Calculated properties

Formula; Space group; System; Method; Remark; Result; experiment
vanadium germanide (VGe₃); Pm3̄n; -; PBE; -; volume per atom 16.6 Å3/atom; -
LiPb intermetallic; Fd3̄m; -; RPBE; -; DOS within ~0.2 eV of E_F 0.411 states/eV per atom; -
Pb3HfNb2O9; P4/mmm; -; SevenNet-l3i5 (machine-learned potential); -; heat of formation -2.13 eV/atom; -
ordered Sb₂Se₀.₅Te₂.₅; P1; (010) in-plane biaxial strain of +1%, no out-of-plane cell relaxation; LDA; -; "strain energy 1.714 meV/atom; average in-plane normal stress (+ tensile, − compressive) 0.872 GPa"; -
TiSi2C3; P3m1; -; SevenNet-0 (machine-learned potential); -; heat of formation -0.26 eV/atom; -
cubic perovskite cesium germanium bromide; -; -; AM05; -; volume per atom 33.6 Å3/atom; -
tungsten molybdenum nitride (WMo₂N₃); P6̄m2; -; revTPSS; -; DOS within ~0.4 eV of E_F 0.447 states/eV per atom; -
L12 AuPd₃; -; -; PBEsol; doubtful; Fermi-surface average of v_F 2.557 10⁵ m/s; -
B27 titanium monosilicide; -; at 5 GPa; SevenNet-0 (machine-learned potential); -; volume per atom 14.4 Å3/atom; -
fcc Fe; Fm-3m; -; PBE; not the ground state; "DOS within ~0.2 eV of E_F 1.490 states/eV per atom; Fermi-surface average of v_F 3.716 10⁵ m/s; spin polarization near E_F 18.84 %; polycrystalline shear modulus in the Voigt-Reuss-Hill approximation 137.8 GPa; E_VRH 337.7 GPa; c11 328.9 GPa"; "Young's modulus 120 GPa (austenite (fcc), 1185 K, dynamic technique), C11 154 GPa (γ (fcc), single crystal, 1428 K, adiabatic, approximate); Fe (α bcc, Im-3m): shear modulus 82 GPa"
Gd₂Ag₂In intermetallic; P4/mbm; -; PBE+U; -; highest spin magnetic moment among all atomic sites 7.010 μB; -
LiNi2PbF9; C2/c; -; PBE+U; -; highest spin magnetic moment among all atomic sites 1.830 μB; -
ordered Ga₀.₂Al₀.₈P; Cm; (001) in-plane biaxial strain of +2%, no out-of-plane cell relaxation; PBE0@PBE; -; computed smallest direct gap 3.337 eV; -
Sn2InN; P63/mmc; -; PBE+SOC; -; computed band gap E_g 0.00 eV; -
manganese iron bromide (MnFeBr₄); -; 2D slab, at the lattice parameters of MnFeCl₄; PBE; -; net magnetic moment μ 1.50 μB/atom; -
ZrO₂ (zirconia); I4₁/amd; at the lattice parameters of TiO₂; rev-vdW-DF2; -; conduction-band effective mass 0.45 m_0; -
ordered Hg₀.₂₅Zn₀.₇₅S₀.₇₅Se₀.₂₅; P3m1; -; PBEsol; -; volume per atom 21.4 Å3/atom; -
CoVSe4; Cmmm; -; PW91; -; DOS within ~0.2 eV of E_F 0.931 states/eV per atom; -
ordered Sn₀.₅Ge₀.₅O₂; P2₁/c; biaxially strained by -1.6% in the (001) plane; HSE06@PBE; -; computed band gap E_g 2.88 eV; -
ordered Mg₀.₅Zn₀.₅O; Cm; Cm ordering, 50% unlike pairs; PBEsol; -; "mass per unit volume 4.261 g/cm3; average distance from each atom to its closest neighbor 1.968 angstrom; a-axis length 11.76 angstrom; unit cell dimension b 3.269 angstrom; cell parameter along the c axis 7.621 angstrom; conventional-cell β 103.8 deg"; -
ordered Zr₀.₅Hf₀.₅Si₀.₅Ge₀.₅; Pmmm; at the lattice parameters of ZrTiSiGe; PBEsol; -; "DOS within ~0.2 eV of E_F 0.392 states/eV per atom; Fermi-surface average of v_F 4.879 10⁵ m/s"; -
ordered In₀.₅Ga₀.₅P₀.₅Sb₀.₅; R3m; -; LDA; -; DOS within ~0.2 eV of E_F 0.147 states/eV per atom; -
barium scandium tantalum oxide (Ba₂ScTaO₆); P4/mmm; (001) in-plane biaxial strain of -3.6%, no out-of-plane cell relaxation; PBEsol; doubtful; orientationally averaged effective hole mass (harmonic average) 1.577 m_0; -
L12 ZnPt₃; -; -; PW91; doubtful; Fermi-surface average of v_F 3.835 10⁵ m/s; -
hafnium titanium oxide (HfTi₂O₆); C2; -; PBEsol; -; "a-axis length 10.27 angstrom; unit cell dimension b 5.722 angstrom; cell parameter along the c axis 6.383 angstrom; mass per unit volume 3.279 g/cm3; average distance from each atom to its closest neighbor 1.821 angstrom; conventional-cell β 90.95 deg"; -
KLuS₂ (potassium lutetium sulfide); R3̄m; -; PBE; -; orientationally averaged effective hole mass (harmonic average) 0.511 m_0; -
hafnium tin sulfide (HfSn₃S₈); R3̄m; -; PBE0@PBE; -; computed band gap E_g 2.22 eV; -
MoW₂ intermetallic; I4/mmm; at the lattice parameters of NbW₂; PBEsol; -; "DOS within ~0.2 eV of E_F 0.531 states/eV per atom; Fermi-surface average of v_F 6.961 10⁵ m/s; directionally averaged bare plasma frequency 7.459 eV; bare in-plane plasma frequency ω_p,ab 7.481 eV; c-axis Drude plasma frequency 7.414 eV; orientationally averaged ρλ figure of merit 7.804 10⁻¹⁶ Ω m²"; -
ordered Ge₀.₅Si₀.₅O₂; Pmn2₁; -; MACE-MPA-0 (machine-learned potential); -; heat of formation -2.26 eV/atom; -
GeC₅Si₂; Cm; [100] axis strained uniaxially by +1%; GFN1-xTB (tight binding); -; volume per atom 10.0 Å3/atom; -
WS₂ (tungsten disulfide); -; 2D slab, in-plane ε_xx = ε_yy = +1.2%; HSE06; -; computed band gap E_g 2.28 eV; -
gold cadmium manganese chloride (Au₂CdMnCl₆); R3; -; MACE-MPA-0 (machine-learned potential); "doubtful: it relaxed to a cell whose proportions differ from the given one's by over 8%; without LO-TO splitting"; ω_max(Γ) 236 1/cm; -